r²SCAN+rVV10 predicts that amorphous Si–B–N–H (26 at.% Si, 13 at.% B, 49 at.% N and 12 at.% H, 2.639 g/cm3) (remark: a learned potential made the glass) has an E of 213 GPa, a mean nearest-neighbour bond distance of 1.680 Å, a formation energy of -0.949 eV atom⁻¹ and a hydrostatic stress (compression positive) of -1.8 GPa. r²SCAN+rVV10 gives amorphous C–H (89 at.% C and 11 at.% H, 2.407 g/cm3) (remark: a learned potential made the glass) an E of 328 GPa, an average coordination number Z of 3.22, a mean nearest-neighbour bond distance of 1.456 Å, a formation energy of 0.499 eV atom⁻¹ and a hydrostatic stress (compression positive) of 3.7 GPa. r²SCAN+rVV10 predicts that amorphous C–H (94 at.% C and 6 at.% H, 2.424 g/cm3) (remark: a learned potential made the glass) has an E of 326 GPa, an average coordination number Z of 3.22, a mean nearest-neighbour bond distance of 1.454 Å, a formation energy of 0.566 eV atom⁻¹ and a hydrostatic stress (compression positive) of 3.0 GPa. r²SCAN+rVV10 predicts that amorphous Si–B–C–H (10 at.% Si, 50 at.% B, 35 at.% C and 5 at.% H, 2.296 g/cm3) (remark: a learned potential made the glass) has an E of 255 GPa, a mean nearest-neighbour bond distance of 1.713 Å, a formation energy of 0.231 eV atom⁻¹ and a hydrostatic stress (compression positive) of -3.2 GPa.